DFT results

Within PBEsol+DMFT, ZnRhF6 in P-3 is found to have a largest lasting moment of a d shell in the paramagnet of 0.042 μB, a largest instantaneous moment of a d shell of 0.941 μB and a mass enhancement of the quasiparticles of 1.002.
H4MnAs3NS6 in R3 ((0001) in-plane biaxial strain of +2.25%, no out-of-plane cell relaxation) was studied in PBEsol+DMFT, where its largest lasting moment of a d shell in the paramagnet equals 4.821 μB and its largest instantaneous moment of a d shell equals 4.840 μB.
Cr4AlGa in P4/nmm was studied in PBEsol+DMFT, where its largest lasting moment of a d shell in the paramagnet equals 0.304 μB, its largest instantaneous moment of a d shell equals 1.967 μB and its mass enhancement of the quasiparticles equals 1.343.
CrGa2As2 in Ibam was studied in PBEsol+DMFT, where its largest lasting moment of a d shell in the paramagnet equals 1.924 μB and its largest instantaneous moment of a d shell equals 2.586 μB.
Within PBEsol+DMFT, Ca2TaTiO6 in R3 (using the Ca2TaPbO6 cell parameters) is found to have a largest lasting moment of a d shell in the paramagnet of 0.936 μB and a largest instantaneous moment of a d shell of 1.334 μB.
Within PBEsol+DMFT, Mn2NiPdAl4 in Pmmm (+1.5% biaxial strain in the (001) plane) is found to have a largest lasting moment of a d shell in the paramagnet of 2.276 μB and a largest instantaneous moment of a d shell of 2.773 μB.
Within PBEsol+DMFT, Ca2Ti2As2OCl2 in I4/mmm is found to have a largest lasting moment of a d shell in the paramagnet of 0.326 μB, a largest instantaneous moment of a d shell of 1.495 μB and a mass enhancement of the quasiparticles of 1.431.
MoCo5 in Cmmm (+1.5% (100) biaxial strain) was studied in PBEsol+DMFT, where its largest lasting moment of a d shell in the paramagnet equals 0.585 μB, its largest instantaneous moment of a d shell equals 1.782 μB and its mass enhancement of the quasiparticles equals 1.871.